DFT results

KTP-type RbTiO5P by revTPSS => formation energy per atom -2.63 eV atom⁻¹
Sr(OH)2 (space group Pnma) by PBE0 => formation energy per atom -1.90 eV atom⁻¹; vs expt.: formation enthalpy = -959.4 kJ/mol (298 K)